DFT results

Q: What does hybrid DFT (HSE06) give for hexagonal Rb3V2Cl9 in P63/mmc, no. 194?
A: The theoretical band gap is 2.34 eV.

Q: What does DFT (r2SCAN) give for cubic Ru2HfGe in Fm-3m, no. 225?
A: The interband ε2 (3 eV) is 16 and the interband ε2 (5 eV) is 24.